Calculated properties

| compound | system | theory | remark | lg(r_net / s⁻¹) per site, competing pathways excluded, T = 150 °C | lg(r_net / s⁻¹) per site, competing pathways excluded, T = 250 °C | lg(r_net / s⁻¹) per site, competing pathways excluded, T = 350 °C |
|---|---|---|---|---|---|---|
| non-crystalline SiO2 with 4.1 surface OH groups per square nanometer | reaction O-H* + Mo(C6H6)2 → O-Mo(C6H6)(C6H6·H)* at a full inhibitor layer of acetic acid (bound by AcOH + OH* → C2H3O2* + H2O; 3.4 per nm²), less one molecule per cell,, cell footprint 1.45 nm², gas pressure set to 10 Pa | transition-state theory on optB88-vdW//r²SCAN+rVV10 | not checked against measurements; a spectator ligand has slipped on or left its metal; a structure isn't fully relaxed; an unconfirmed saddle; one patch of a glass that a learned potential made; the product can fall back, so it assumes a further step that takes 1 s; the slab has a lower form; with estimated vibrations | -15.2 | -15.0 | -14.8 |
| W (110), bare | reaction Hf(NMe2)4 → Hf(NMe2)3* + NMe2* (Hf(NMe2)4 = tetrakis(dimethylamido)hafnium) at a full inhibitor layer of pyrrole (bound by pyrrole → C4H4N* + ½ H2; 4.7 per nm²), cell footprint 1.48 nm², gas pressure set to 10 Pa | transition-state theory on optB88-vdW//r²SCAN+rVV10 | not checked against measurements; from a constrained structure, not a true saddle; the final products' energy is unknown; with estimated vibrations | -50.1 | -41.9 | -36.3 |
| non-crystalline HfO2 with 6.7 surface OH groups per square nanometer | reaction [C4H10O3P]H* + Ru(EtCp)2 → [C4H10O3P]Ru(EtCp)* + EtCpH (Ru(EtCp)2 = bis(ethylcyclopentadienyl)ruthenium) at a full inhibitor layer of butylphosphonic acid (bound by BuPO3H2 + OH* → PC4H10O3* + H2O; 3.3 per nm²), cell footprint 1.19 nm², gas pressure set to 10 Pa | transition-state theory on optB88-vdW//r²SCAN+rVV10 | not checked against measurements; from a constrained structure, not a true saddle; one patch of a glass that a learned potential made; with estimated vibrations | -21.8 | -18.0 | -15.4 |
| amorphous Al2O3 with 7.2 OH per nm² | reaction Mo(cht)(CO)3 → Mo(cht)(CO)2* + CO (Mo(cht)(CO)3 = tricarbonyl(cycloheptatriene)molybdenum) at a full inhibitor layer of acetylacetone (enol) (bound by Hacac + OH* → C5H7O2* + H2O; 3.6 per nm²), less one molecule per cell,, 1.11 nm² cell, gas at 10 Pa | transition-state theory on r²SCAN+rVV10 | not checked against measurements; a lower path may exist; an unconfirmed saddle; one patch of a glass that a learned potential made; the slab has a lower form; with estimated vibrations | -27.0 | -22.2 | -19.0 |